{"compound": "wurtzite AlN", "space_group": "P63mc", "system": "C on N's site next to Ca on Al's site, charge +1, spin 1/2, about Cs symmetry, nucleus: Al with 4 N at 1.86 to 1.94 Å, 1.94 Å from the atom with the most spin", "method": "HSE06", "remark": "this charge is never the stable one", "²⁷Al nuclear quadrupole coupling constant (NQCC) [MHz]": 9.37, "η_EFG": 0.15, "spin density integrated over the atom's Voronoi cell [electrons]": -0.002, "s-projected spin magnetization within the atom's PAW sphere [electrons]": -0.003, "Np↑ − Np↓ in the atom's PAW sphere [electrons]": -0.005, "d contribution to the site's PAW-sphere spin magnetisation [electrons]": 0.003}